Relaxed structures from a DFT study of rock-salt MgO with 2 Be for Mg in 16 formula units; one quasi-random cell, (111) film clamped to the lattice of TiN

They can include metastable forms, forms that only their symmetry keeps from distorting, and reference structures, such as a clean host or a free molecule. Many lattices were held, and may come from another functional. Learned potentials proposed many of the starting structures, and made any amorphous part.

A crystal, started in the rock salt structure (2 Be, 14 Mg and 16 O atoms), loosely relaxed in PBEsol while clamped as a (111) film:
32
Lattice="4.1915 4.1062 4.2132 4.2012 4.1943 -4.2065 -4.2111 4.2454 -4.2333" pbc="T T T"
Mg -0.08 6.405 -6.366
O 2.093 6.5 -6.316
Be 2.433 8.063 -5.983
O 2.088 8.374 -4.413
O -2.082 4.382 -4.274
O -0.185 6.282 -4.197
Mg 2.078 6.28 -4.203
O 4.123 6.304 -4.233
Be -1.784 5.887 -3.797
Mg 4.218 6.239 -2.181
O 2.044 6.337 -2.156
Mg 2.089 8.444 -2.154
O 4.191 8.398 -2.153
Mg 0.082 2.094 -2.094
O -0.157 4.186 -2.101
Mg 2.081 4.167 -2.088
O 4.106 4.195 -2.124
Mg -0.005 6.335 -2.095
Mg 4.12 4.181 -0.073
Mg 6.291 6.243 -0.101
O -0.016 6.325 -0.058
O 4.188 6.278 -0.067
Mg 4.196 8.304 -0.063
O 6.243 8.352 -0.071
Mg 0.024 0.072 0.024
Mg 0.073 4.162 0.007
O 2.074 4.329 -0.025
Mg 2.086 6.357 -0.026
O 6.275 6.226 1.93
O 2.123 2.087 1.954
Mg 2.097 4.18 2.015
O 4.195 4.167 2.057

A crystal, started in the rock salt structure (2 Be, 14 Mg and 16 O atoms), relaxed in PBEsol while clamped as a (111) film:
32
Lattice="4.199 4.1558 4.1602 4.2037 4.2109 -4.2241 -4.2136 4.2289 -4.2156" pbc="T T T"
O 2.002 6.522 -6.293
O 0.094 8.423 -6.304
Be 1.699 8.099 -5.983
O 1.999 8.406 -4.407
O 2.091 4.264 -4.267
O 4.173 10.568 -4.283
Mg 0.011 4.206 -4.186
O -2.102 4.379 -4.225
O -0.208 6.299 -4.179
Mg 2.087 6.31 -4.199
O 4.114 6.338 -4.232
Be -1.793 5.883 -3.761
Mg 4.212 6.339 -2.19
O 2.085 6.378 -2.153
O 4.182 8.433 -2.181
Mg 2.072 8.486 -2.16
Mg 4.076 10.476 -2.18
Mg 0.047 2.192 -2.068
O 0.066 4.238 -2.122
Mg 2.094 4.19 -2.078
Mg 0.006 6.303 -2.088
Mg 0.04 4.187 -0.075
O 4.179 6.332 -0.079
Mg 6.287 6.299 -0.13
Mg 0.014 0.084 -0.009
Mg 4.084 4.229 0.015
O 2.088 4.374 -0.021
Mg 2.078 6.403 -0.03
O 6.294 6.289 1.899
O 2.107 2.118 1.96
Mg 2.077 4.216 2.01
O 4.186 4.231 2.057
